Calculated properties

We ran RPA@r²SCAN on tetragonal GaN (P4_2/mnm) and found that its energy relative to the wurtzite structure is 59.98 meV/atom. When zinc-blende BeS is calculated with r²SCAN+rVV10, the energy relative to the wurtzite structure is -7.77 meV/atom. When rock-salt MgSe is calculated with r²SCAN, the energy relative to the wurtzite structure is 11.40 meV/atom.